DFT results

An O atom (bonded to 1 In and 2 Zn at 1.96 to 2.06 Å) in amorphous InGaZnO4 of low density (5.53 g/cm³) (defect-free, quenched sample 6) was studied in LAK on r²SCAN geometries (remark: such values missed their lab check; a learned potential made the glass), where its quadrupole coupling C_Q of ¹⁷O equals 3.89 MHz.
Within transition-state theory on r²SCAN+rVV10, the reaction O-H* + Ru(tmm)(CO)3 → O-Ru(CO)3(tmm·H)* (Ru(tmm)(CO)3 = tricarbonyl(trimethylenemethane)ruthenium) at a full inhibitor layer of (dimethylamino)trimethylsilane (bound by SiMe3(NMe2) + H* → SiC3H9* + C2H7N; 2.7 per nm²), less one molecule per cell, on a-Al2O3 with a surface OH coverage of 7.2 per nm² (surface cell area 1.11 nm², p = 10 Pa) (remark: not checked against measurements; one patch of a glass that a learned potential made; the product can fall back, so it assumes a further step that takes 1 s; the slab has a lower form; with estimated vibrations) is found to have a log10 of the net rate per site in s⁻¹, ignoring competing reactions (150 °C) of -9.3, a log10 of the net rate per site in s⁻¹, ignoring competing reactions (250 °C) of -10.2 and a log10 of the net rate per site in s⁻¹, ignoring competing reactions (350 °C) of -10.8.
Within ωB97M-V//ωB97X-D3(BJ), the gas-phase abstraction Cu(iPr-amd) + OH → Cu(CH3CH(CH2)NC(CH3)NCH(CH3)CH3) + H2O (iPr-amd: N,N'-diisopropylacetamidinate) (remark: this method missed its lab check on activation energies) is found to have an activation enthalpy at 298 K (from separated reactants, doublet path) of -76.8 kJ/mol.
the Li-Pd-Al compound Li2PdAl (space group F-43m) (monocrystalline, zero surface specularity, mean over crystallographic orientations) was studied in r²SCAN + SOC + a Boltzmann size-effect model (remark: not checked against measurements; its bulk resistivity comes from a calculation that missed its lab check), where its square-wire resistivity at 295 K (5 nm wide) equals 23.5 μΩ cm, its square-wire resistivity at 295 K (10 nm wide) equals 15.4 μΩ cm, its square-wire resistivity at 295 K (20 nm wide) equals 11.3 μΩ cm and its square-wire resistivity at 295 K (50 nm wide) equals 8.96 μΩ cm.
monoclinic (P21/c) HfO2 with Ce on 6.25% of the cation sites, the dopants successively filling adjacent cation planes perpendicular to the polar phase's b axis (Hf30Ce2O64 supercell, zero stress) was studied in r²SCAN+rVV10 (remark: not checked against measurements), where its mean optical permittivity equals 4.72.
gaseous AlH(PH3) (name: hydrido(phosphine)aluminium) was studied in ωB97X-D3(BJ), where its Al-H distance (center to ligand) equals 1.675 Å, its Al-P distance equals 2.663 Å and its H-Al-P angle equals 70 degrees.
Vacancy-mediated migration of Mo in zirconium diboride (space group P6/mmm) (substitutional on the Zr site, paired with V_Zr) was studied in HSE06 on r²SCAN geometries (remark: not checked against measurements; a hybrid on so coarse a k-mesh is unreliable in a metal; activation energies built on it missed their lab check), where its migration barrier (within the (001) plane) equals 6.42 eV and its top of the highest hop in which the guest moves (above the lowest guest-vacancy pair) equals 6.42 eV.
the gas-phase dissociation LaCl2(OMe) → LaCl2 + OCH3 was studied in CCSD(T)//ωB97X-D3(BJ) (remark: not checked against measurements), where its bond dissociation energy at 0 K equals 5.08 eV.
Within r²SCAN+rVV10, initially bare Al(100), after adsorbing 9.4 Cl per nm² (1.27 nm² cell) (remark: a rebuilt layer, which a real surface needn't reach) is found to have a mean Bader charge before the modification (surface Al bonded to 1 Cl of the added atoms) of 0.00 e, a mean length of the intact back bonds to Al before the modification (surface Al bonded to 1 Cl of the added atoms) of 2.843 Å and a mean length of the intact back bonds to Al after the modification (surface Al bonded to 1 Cl of the added atoms) of 2.799 Å.
Hf(MeCp)2Me(OMe) adsorbed on dried amorphous SiO2, with strained, exposed Si and 1.4 free OH per nm² (undissociated, 0.69 molecules/nm²) was studied in r²SCAN+rVV10 (remark: one small patch, and a learned potential made the glass; the surface is metastable, as it has a lower form), where its net Bader charge on the adsorbate equals 0.02 e and its vacuum level shift on adsorption equals -0.50 eV.
the surface reaction cyclo[CH(O)CH2CH2CHCHCH2CH2CH](ads) → cod(ads) + O(ads) on Ru(0001) (cod: 1,5-cyclooctadiene) was studied in harmonic transition-state theory on rev-vdW-DF2 (remark: this method missed its lab check on barriers), where its log10 of the forward rate constant in s⁻¹ (200 °C) equals 5.4, its log10 of the forward rate constant in s⁻¹ (300 °C) equals 6.8, its log10 of the forward rate constant in s⁻¹ (400 °C) equals 7.8 and its log10 of the backward rate constant in s⁻¹ (300 °C, per site at unit coverages) equals -2.8.
Within RPBE//r²SCAN+rVV10, the reaction Ti(NMe2)4 → Ti(NMe2)3* + NMe2* (Ti(NMe2)4 = tetrakis(dimethylamido)titanium) on clean (111) facet of Cu (cell footprint 0.88 nm²) (remark: not checked against measurements) is found to have a reaction energy (from the separated reactants to the adsorbed products, with the surface annealed) of 1.81 eV.
Within rev-vdW-DF2, H2S on the bare IrO2(110) surface (coverage 0.83 per nm², reacted: split into SH (on Ir) and H (on O), 1 S-H bond opened) (remark: the same calculation in r2SCAN+rVV10 missed its lab check; the thin slab distorts; other products may be lower) is found to have a reactive adsorption energy from the gas (negative if exothermic) of -2.70 eV.
HCN on Al/Ni-terminated NiAl(110) with 7.5 preadsorbed Al(CH3) per nm² (0.94 nm² of surface per periodic cell) was studied in rev-vdW-DF2 (remark: an adsorbed state may be short-lived), where its net Bader charge on the adsorbate equals -1.66 e, its work function change on adsorption equals -0.09 eV and its highest harmonic wavenumber of the adsorbate equals 2790 cm-1.
Within PBEsol, randomly distributed substitutional Cl on N sites in hafnium nitride (space group Fm-3m) (5.8 defects per 100 lattice sites, i.e. 12% of the N sublattice) is found to have a density of 13.6 g/cm³ and a volume change from the perfect crystal with as many sites (uncertain by 0.5 points or more) of 5.4 %.
A C atom (in C2H9N2Si; bonded to 3 H and N; one of 2 alike) of the adsorbed product of the step N-SiH(NMe2)2* + NH3 → N-SiH(NH2)(NMe2)* + HNMe2 (earlier: SiH(NMe2)3 binds at N-H and loses NMe2 as HNMe2) on β-Si3N4(0001) surface with 6.0 NH2 and 6.0 NH groups per nm² (at a coverage of 0.67/nm²) was studied in r²SCAN ΔSCF on r²SCAN+rVV10 geometries (remark: not checked against measurements; the product may have lower forms), where its core-level C 1s binding-energy shift (relative to C bonded to 3 H and N in gaseous SiH(NMe2)3) equals -1.13 eV, its initial-state part of the C 1s shift (relative to C bonded to 3 H and N in gaseous SiH(NMe2)3) equals -0.31 eV and its final-state (screening) part of the C 1s shift (relative to C bonded to 3 H and N in gaseous SiH(NMe2)3) equals -0.82 eV.
Within PBE0-D3(BJ), gaseous Si(OH) is found to have a dipole moment of 1.44 D, a HOMO energy of -4.70 eV, a calculated HOMO-LUMO gap of 2.49 eV, a zero-point energy of 33.0 kJ/mol, a standard entropy at 298 K of 239 J/(mol K) and a harmonic wavenumber of the strongest infrared band of 764 cm-1.
Within r²SCAN on r²SCAN+rVV10 geometries, a surface Hf atom (bonded to 6 O, and to Cl of the adsorbate; 1.6 Å below the adsorbate-free surface's top heavy atom; one of 3 alike) beside reacted SiCl4 (split into Cl3Si (on Hf and O) and Cl (on Hf)) on hydroxylated monoclinic HfO2(-111), with 2.3 terminal OH and 2.3 bridging OH per nm² (coverage 0.76 per nm²) (remark: other products may be lower) is found to have a Bader charge of Hf (ground state) of 2.63 e, a Bader charge of Hf (with the core hole, counting its charge) of 2.77 e and a range of the initial-state Hf 4f7/2 shifts over the like atoms (highest less lowest) of 0.23 eV.
Within HISS, the vacancy–B complex (v_Ga–B_Ga) in hexagonal gallium nitride (N↑ − N↓ equivalent to 2 μB at q = +1 and 3 μB at q = 0) (remark: the same atoms are lower as another defect; may be a broken-symmetry spin state; the spin is unsure; other motions may carry the capture; such barriers missed their lab check, and real ones can be far lower) is found to have a Marcus capture barrier (electron capture at charge +1) of 1.63 eV.
Within r²SCAN+rVV10, a 3-atom Co cluster on bare NiSi(010), in the setting Pnma, whose b is the shortest axis (lowest-energy configuration found, surface reaction allowed) (remark: this method missed its lab check; may include a change of the surface itself; it reacts with the surface, and a lower structure may well be missing; the thin slab distorts; the surface is metastable, as it has a lower form; the reference is hcp Co, though this method puts fcc lower) is found to have an energy per atom relative to the bulk metal of -0.19 eV.
A Nb self-interstitial in niobium disilicide (space group P6222) was studied in RPBE + transition-state theory with r²SCAN vibrations (remark: the same calculation in r2SCAN missed its lab check on diffusion in compounds; a lower path may exist), where its log10 of the defect's own diffusion coefficient in cm²/s at 300 °C (in the basal plane) equals -11.0.
gaseous Ta(SH)⁻ (anion of: (sulfanyl)tantalum) was studied in ωB97M-V//ωB97X-D3(BJ), where its ground-state spin multiplicity equals 4.
sulfur at the Σ9 (221)[1-10] symmetric tilt grain boundary in fcc iridium (Γ = 1/0.89 atoms/nm²) was studied in PBEsol (remark: only its sign in r2SCAN was checked against measurements), where its Rice-Wang change in the work of separation per solute atom (negative if embrittling) (solute at its most stable site on either fracture surface) equals -3.48 eV.
Interstitial C at the ⟨100⟩ edge dislocation in Mo (space group Im-3m) (Burgers vector ⟨100⟩, line along ⟨011⟩, glide plane (011), one defect per 8.9 Å of line) was studied in PBEsol (remark: the same calculation in r2SCAN missed its lab check in other metals), where its binding energy to the dislocation (positive if they attract) equals 2.57 eV.